DFT results

Task: estimate the PBEsol result for anatase-type ZrO2 (I41/amd) (-3% biaxial strain in the (110) plane, other dimensions held).
Answer: static dielectric constant 14
Measurements on ZrO2 (phase not stated) find a static permittivity of 25 (gate dielectric).

Task: estimate the HSE06@PBE result for LiGaO2 (P4/mmm).
Answer: theoretical band gap 3.3 eV
When LiGaO2 (orthorhombic, Pna21) is measured, the band gap is 5.6 eV.